Simulation summary

transition-state theory on rev-vdW-DF2//r²SCAN+rVV10 gives tetrakis(dimethylamido)hafnium adsorbed on a full inhibitor layer of aniline (bound by aniline → C6H6N* + ½ H2; 3.9 per nm²) on clean (100) facet of Cu (supercell area of 1.01 nm²) (remark: not checked against measurements; with estimated vibrations) a decadic logarithm of the molecular desorption rate constant in s⁻¹ at 150 °C of 12.3.
transition-state theory on rev-vdW-DF2//r²SCAN+rVV10 predicts that tricarbonyl(trimethylenemethane)ruthenium adsorbed on a full inhibitor layer of (dimethylamino)dimethyl(octyl)silane (bound by SiMe2(nOct)(NMe2) → SiC12H28N* + ½ H2; 1.9 per nm²) on clean (0001) facet of Ru (supercell area of 1.57 nm²) (remark: not checked against measurements; it binds more strongly between the inhibitors; with estimated vibrations) has an E_a(molecular desorption, 250 °C) in the Arrhenius rate law of 0.72 eV, a decadic logarithm of the molecular desorption rate constant in s⁻¹ at 150 °C of 9.0, a decadic logarithm of the molecular desorption rate constant in s⁻¹ at 250 °C of 10.6 and a decadic logarithm of the molecular desorption rate constant in s⁻¹ at 350 °C of 11.7.
transition-state theory on r²SCAN+rVV10 predicts that the reaction [C6H6N]* + Si2Cl6 → Cl* + [C6H6N]Si(SiCl3)Cl2 at a full inhibitor layer of aniline (bound by aniline → C6H6N* + ½ H2; 4.5 per nm²) on bare (100) face of TiN (1.78 nm² periodic slab, gas held at 10 Pa) (remark: not checked against measurements; a higher saddle may lie on the way; with estimated vibrations) has a base-10 logarithm of the reactive sticking coefficient, 400 °C of -22.1.
optB88-vdW//r²SCAN+rVV10 predicts that the reaction O-[C10H23Si]* + HfCl4 → O-HfCl3* + [C10H23Si]Cl at a full inhibitor layer of (dimethylamino)dimethyl(octyl)silane (bound by SiMe2(nOct)(NMe2) + H* → SiC10H23* + C2H7N; 2.8 per nm²) on a-SiO2 with a surface OH coverage of 4.1 per nm² (supercell area of 1.45 nm²) (remark: not checked against measurements; one patch of a glass that a learned potential made; the slab has a lower form) has an adsorbed-product state energy with respect to the isolated reactants of 1.27 eV and an overall energy change of reaction from isolated reactants to isolated products of 1.13 eV.
optB88-vdW//r²SCAN+rVV10 gives the reaction Hf(NMe2)4 → HfC8H24N4(H)* (in which the surface's O-H bond parts, with what it took from the surface in brackets; Hf(NMe2)4 = tetrakis(dimethylamido)hafnium) at a full inhibitor layer of 1-hexyne (bound by BuCCH + OH* → C6H9* + H2O; 5.0 per nm²), less one molecule per cell, on amorphous HfO2 with 6.7 OH per nm² (1.19 nm² cell) (remark: not checked against measurements; one patch of a glass that a learned potential made) an adsorbed-product state energy with respect to the isolated reactants of -1.09 eV.
transition-state theory on optB88-vdW//r²SCAN+rVV10 predicts that the reaction [C8H17O3P]H* + MoO2Cl2 → [C8H17O3P]MoO2Cl* + HCl at a full inhibitor layer of octylphosphonic acid (bound by OctPO3H2 + NH2* → PC8H18O3* + NH3; 4.3 per nm²), less one molecule per cell, on a-Si3N4 with 4.3 NH2/nm² and 4.3 NH/nm² (1.16 nm² periodic slab, gas held at 10 Pa) (remark: not checked against measurements; a chelated product may be lower; an unconfirmed saddle; its edge-sharing tetrahedra may be unusually reactive; one patch of a glass that a learned potential made; the reference layer relaxed to a lower form; the separated products may be too high; the slab has a lower form; with estimated vibrations) has a log10(r_net / s⁻¹) per site at 250 °C, competing reactions neglected of -0.6, a log10(r_net / s⁻¹) per site at 400 °C, competing reactions neglected of -0.6 and a log10(r_net / s⁻¹) per site at 550 °C, competing reactions neglected of -0.7.
r²SCAN+rVV10 gives the reaction Hf(NMe2)4 → HfC6H18N3* + C2H6N* (Hf(NMe2)4 = tetrakis(dimethylamido)hafnium) at a full inhibitor layer of butanethiol (bound by BuSH → C4H9S* + ½ H2; 5.0 per nm²) on (2×1) oxygen-covered Mo(110) surface (½ ML in threefold sites) (supercell area of 1.82 nm²) (remark: not checked against measurements; from a constrained structure, not a true saddle; the inhibitors move aside, over an unknown barrier) an apparent activation energy relative to the separated reactants of 5.26 eV and a surface reaction barrier starting from the adsorbed state of 5.97 eV.
transition-state theory on optB88-vdW//r²SCAN+rVV10 predicts that the reaction Mo(PhEt)2 → C16H19Mo* + H* (by C-H scission; Mo(PhEt)2 = bis(ethylbenzene)molybdenum) at a full inhibitor layer of aniline (bound by aniline → C6H6N* + ½ H2; 2.7 per nm²), less one molecule per cell, on clean (110) facet of W (1.48 nm² periodic slab, gas held at 10 Pa) (remark: not checked against measurements; a structure isn't fully relaxed; assumes that the H is carried off; crowded by its periodic images; with estimated vibrations) has a log10(r_net / s⁻¹) per site at 150 °C, competing reactions neglected of 4.2, a log10(r_net / s⁻¹) per site at 250 °C, competing reactions neglected of 4.1 and a log10(r_net / s⁻¹) per site at 350 °C, competing reactions neglected of 3.9.